formation of CH3COOH and GeH2(GeH3)(OGeH3) from CH3C(O)OOH and GeH2(GeH3)2 in aqueous solution, non-ionized species at 1 mol·L⁻¹ in pure water, solvent not modeled explicitly / r2SCAN-D4/SMD//B3LYP-D4 (remark: checked against only a few measurements) / ΔG at 25 °C -328.3 kJ mol⁻¹
reaction Si(CH3)3(OSi(OH)3) + NH3 = Si(CH3)3(NH2) + Si(OH)4 (aqueous, as written), non-ionized species at 1 mol·L⁻¹ in pure water, solvent not modeled explicitly / ωB97M-V/C-PCM//B3LYP-D4 (remark: checked against only a few measurements) / ΔG at 25 °C 61.6 kJ mol⁻¹
formation of Si(OH)(CH3)3 and SiH3(NH2) from Si(CH3)3(NHSiH3) and H2O in aqueous solution, non-ionized species at 1 mol·L⁻¹ in pure water, solvent not modeled explicitly / DLPNO-CCSD(T)/CBS//B3LYP-D4 plus ωB97M-V/SMD solvation (remark: checked against only a few measurements) / ΔG at 25 °C -37.3 kJ mol⁻¹
formation of SiF(OH)2(NH2) and SiH3(OH) from HF and Si(OH)2(NH2)(OSiH3) in aqueous solution, non-ionized species at 1 mol·L⁻¹ in pure water, solvent not modeled explicitly / ωB97M-V/SMD//B3LYP-D4 (remark: checked against only a few measurements; the continuum hydrates HF too weakly) / ΔG at 25 °C -33.1 kJ mol⁻¹ / electronic energy of reaction -26.9 kJ mol⁻¹
formation of SiH2F(OH) and SiH4 from SiH2F(SiH3) and H2O in aqueous solution, non-ionized species at 1 mol·L⁻¹ in pure water, solvent not modeled explicitly / r2SCAN-D4/SMD//B3LYP-D4 (remark: checked against only a few measurements) / ΔG at 25 °C -114.8 kJ mol⁻¹
formation of H2O and Ge(OH)2(GeH3)2 from H2O2 and GeH(OH)(GeH3)2 in aqueous solution, non-ionized species at 1 mol·L⁻¹ in pure water, solvent not modeled explicitly / DLPNO-CCSD(T)/CBS//B3LYP-D4 plus ωB97M-V/SMD solvation (remark: checked against only a few measurements) / ΔG at 25 °C -385.4 kJ mol⁻¹
reaction H2O2 + Si(OH)3(OAl(OH)2(H2O)) → Al(OH)2(OOH)(H2O) + Si(OH)4 in aqueous solution, non-ionized species at 1 mol·L⁻¹ in pure water, solvent not modeled explicitly / DLPNO-CCSD(T)/CBS//B3LYP-D4 plus ωB97M-V/SMD solvation (remark: checked against only a few measurements) / ΔG at 25 °C 31.0 kJ mol⁻¹
the aqueous reaction HOOCCOOH + Ga(OH)2(OGa(OH)2(H2O))(H2O) → Ga(OH)2(OC(O)(C(O)(OH)))(H2O) + Ga(OH)3(H2O), undissociated molecules at 1 mol/L in pure water, no explicit solvent / ωB97M-V/C-PCM//B3LYP-D4 (remark: checked against only a few measurements) / ΔG at 25 °C 20.2 kJ mol⁻¹
formation of CH3COOH and SiH2(OH)(OSiH3) from CH3C(O)OOH and SiH2(OH)(SiH3) in aqueous solution, non-ionized species at 1 mol·L⁻¹ in pure water, solvent not modeled explicitly / r2SCAN-D4/SMD//B3LYP-D4 (remark: checked against only a few measurements) / ΔG at 25 °C -519.3 kJ mol⁻¹
the aqueous reaction Si(NH2)2(SiH3)(NHSiH3) + H3PO4 → SiH3(NH2) + Si(NH2)2(SiH3)(OP(O)(OH)2), undissociated molecules at 1 mol/L in pure water, no explicit solvent / DLPNO-CCSD(T)/CBS//B3LYP-D4 plus ωB97M-V/SMD solvation (remark: checked against only a few measurements) / ΔG at 25 °C -59.8 kJ mol⁻¹
formation of SiF(GeH3)(SiH3)2 and H2 from HF and SiH(GeH3)(SiH3)2 in aqueous solution, non-ionized species at 1 mol·L⁻¹ in pure water, solvent not modeled explicitly / r2SCAN-D4/SMD//B3LYP-D4 (remark: checked against only a few measurements; the continuum hydrates HF too weakly) / ΔG at 25 °C -72.3 kJ mol⁻¹
reaction HF + Zr(OH)3(NHZr(OH)3) → Zr(OH)3(NH2) + ZrF(OH)3 in aqueous solution, non-ionized species at 1 mol·L⁻¹ in pure water, solvent not modeled explicitly / r2SCAN-D4/SMD//B3LYP-D4 (remark: checked against only a few measurements; the continuum hydrates HF too weakly) / ΔG at 25 °C -131.0 kJ mol⁻¹
aqueous reaction H10N6Si4 (SMILES N1[SiH]2N[SiH]3N[SiH]1N[SiH](N2)N3) + H2O → H12N6OSi4 (SMILES N[SiH]1N[SiH]2N[SiH](O)N[SiH](N1)N2), non-ionized species at 1 mol·L⁻¹ in pure water, solvent not modeled explicitly / PBE0-D3(BJ)/SMD//B3LYP-D4 (remark: checked against only a few measurements) / ΔG at 25 °C -89.3 kJ mol⁻¹
formation of CH3COOH and Si(OH)2(GeH3)(SiH3) from CH3C(O)OOH and SiH(OH)(GeH3)(SiH3) in aqueous solution, non-ionized species at 1 mol·L⁻¹ in pure water, solvent not modeled explicitly / r2SCAN-D4/SMD//B3LYP-D4 (remark: checked against only a few measurements) / ΔG at 25 °C -421.8 kJ mol⁻¹
aqueous reaction H8F2O5Si5 (SMILES F[Si]1(F)O[SiH2]O[SiH2]O[SiH2]O[SiH2]O1) + H3PO4 → SiF2(OP(O)(OH)2)(OSiH2OSiH2OSiH2OSiH2OH), non-ionized species at 1 mol·L⁻¹ in pure water, solvent not modeled explicitly / r2SCAN-D4/SMD//B3LYP-D4 (remark: checked against only a few measurements) / ΔG at 25 °C 36.4 kJ mol⁻¹
aqueous reaction H3PO4 + H6O9Si3 (SMILES O[Si]1(O)O[Si](O)(O)O[Si](O)(O)O1) → Si(OH)2(OP(O)(OH)2)(OSi(OH)2(OSi(OH)3)), non-ionized species at 1 mol·L⁻¹ in pure water, solvent not modeled explicitly / DLPNO-CCSD(T)/CBS//B3LYP-D4 plus ωB97M-V/SMD solvation (remark: checked against only a few measurements) / ΔG at 25 °C 8.6 kJ mol⁻¹
aqueous reaction between CH3C(O)OOH and the [SiH(OH)(BH3)(SiH3)]⁻ anion yielding CH3COOH and [Si(OH)2(BH3)(SiH3)]⁻, non-ionized species at 1 mol·L⁻¹ in pure water, solvent not modeled explicitly / ωB97M-V/C-PCM//B3LYP-D4 (remark: checked against only a few measurements) / ΔG at 25 °C -430.4 kJ mol⁻¹
formation of PH3 and GaCl3(H2O) from HCl and GaCl2(PH2)(H2O) in aqueous solution, non-ionized species at 1 mol·L⁻¹ in pure water, solvent not modeled explicitly / LC-ωPBE-D3(BJ)/SMD//B3LYP-D4 (remark: checked against only a few measurements) / ΔG at 25 °C -67.6 kJ mol⁻¹
formation of TeH(GeH3) and GeH2(OH)2 from H2O and Te(GeH3)(GeH2OH) in aqueous solution, non-ionized species at 1 mol·L⁻¹ in pure water, solvent not modeled explicitly / DLPNO-CCSD(T)/CBS//B3LYP-D4 plus ωB97M-V/SMD solvation (remark: checked against only a few measurements) / ΔG at 25 °C 22.8 kJ mol⁻¹
formation of SiF(OH)2(GeH3) and H2 from HF and SiH(OH)2(GeH3) in aqueous solution, non-ionized species at 1 mol·L⁻¹ in pure water, solvent not modeled explicitly / DLPNO-CCSD(T)/CBS//B3LYP-D4 plus ωB97M-V/SMD solvation (remark: checked against only a few measurements; the continuum hydrates HF too weakly) / ΔG at 25 °C -124.4 kJ mol⁻¹
the aqueous reaction HF + Hf(OH)3(NHHf(OH)3) → Hf(OH)3(NH2) + HfF(OH)3, undissociated molecules at 1 mol/L in pure water, no explicit solvent / DLPNO-CCSD(T)/CBS//B3LYP-D4 plus ωB97M-V/SMD solvation (remark: checked against only a few measurements; the continuum hydrates HF too weakly) / ΔG at 25 °C -119.7 kJ mol⁻¹
formation of Si(OH)2(GeH3)(ONH2) and GeH4 from NH2OH and Si(OH)2(GeH3)2 in aqueous solution, non-ionized species at 1 mol·L⁻¹ in pure water, solvent not modeled explicitly / ωB97M-V/SMD//B3LYP-D4 (remark: checked against only a few measurements) / ΔG at 25 °C -97.1 kJ mol⁻¹ / electronic energy of reaction -93.6 kJ mol⁻¹
the aqueous reaction NH3 + W(O)2(OH)(OW(O)2(OH)) → W(O)2(OH)(NH2) + W(O)2(OH)2, undissociated molecules at 1 mol/L in pure water, no explicit solvent / r2SCAN-D4/SMD//B3LYP-D4 (remark: checked against only a few measurements) / ΔG at 25 °C 17.9 kJ mol⁻¹
aqueous exchange reaction with reactants H3PO4 + Sn(OH)3(OSn(OH)3) and products Sn(OH)3(OP(O)(OH)2) + Sn(OH)4, non-ionized species at 1 mol·L⁻¹ in pure water, solvent not modeled explicitly / r2SCAN-D4/SMD//B3LYP-D4 (remark: checked against only a few measurements) / ΔG at 25 °C -14.6 kJ mol⁻¹
the aqueous reaction H2O + H8Si4 (SMILES [SiH2]1[SiH2][SiH2][SiH2]1) → SiH2(OH)(SiH2SiH2SiH3), undissociated molecules at 1 mol/L in pure water, no explicit solvent / LC-ωPBE-D3(BJ)/SMD//B3LYP-D4 (remark: checked against only a few measurements) / ΔG at 25 °C -89.0 kJ mol⁻¹
the aqueous reaction Si(OH)3(CH3) + H2O → CH4 + Si(OH)4, undissociated molecules at 1 mol/L in pure water, no explicit solvent / ωB97M-V/SMD//B3LYP-D4 (remark: checked against only a few measurements) / ΔG at 25 °C -99.2 kJ mol⁻¹ / electronic energy of reaction -90.0 kJ mol⁻¹
formation of NH3 and InCl2(OH)(H2O) from H2O and InCl2(NH2)(H2O) in aqueous solution, non-ionized species at 1 mol·L⁻¹ in pure water, solvent not modeled explicitly / ωB97M-V/C-PCM//B3LYP-D4 (remark: checked against only a few measurements) / ΔG at 25 °C 47.8 kJ mol⁻¹
reaction Si(NH2)3(N(CH3)(SiH3)) + HF = SiH3(NHCH3) + SiF(NH2)3 (aqueous, as written), non-ionized species at 1 mol·L⁻¹ in pure water, solvent not modeled explicitly / LC-ωPBE-D3(BJ)/SMD//B3LYP-D4 (remark: checked against only a few measurements; the continuum hydrates HF too weakly) / ΔG at 25 °C -90.4 kJ mol⁻¹
the aqueous reaction H2O2 + SiH(OH)2(SiH3) → H2O + SiH(OH)2(OSiH3), undissociated molecules at 1 mol/L in pure water, no explicit solvent / ωB97M-V/SMD//B3LYP-D4 (remark: checked against only a few measurements) / ΔG at 25 °C -549.2 kJ mol⁻¹ / electronic energy of reaction -567.7 kJ mol⁻¹
aqueous reaction HF + Si(OH)3(C(SiH3)3) → SiF(OH)3 + SiH3(CH(SiH3)2), non-ionized species at 1 mol·L⁻¹ in pure water, solvent not modeled explicitly / ωB97M-V/SMD//B3LYP-D4 (remark: checked against only a few measurements; the continuum hydrates HF too weakly) / ΔG at 25 °C -120.9 kJ mol⁻¹ / electronic energy of reaction -103.5 kJ mol⁻¹
formation of H2O and S(GeH3)(OGeH2OH) from H2O2 and S(GeH3)(GeH2OH) in aqueous solution, non-ionized species at 1 mol·L⁻¹ in pure water, solvent not modeled explicitly / r2SCAN-D4/SMD//B3LYP-D4 (remark: checked against only a few measurements) / ΔG at 25 °C -169.5 kJ mol⁻¹
the aqueous reaction H3PO4 + SiH3(NHSiH3) → SiH3(NH2) + P(O)(OH)2(OSiH3), undissociated molecules at 1 mol/L in pure water, no explicit solvent / r2SCAN-D4/SMD//B3LYP-D4 (remark: checked against only a few measurements) / ΔG at 25 °C -27.1 kJ mol⁻¹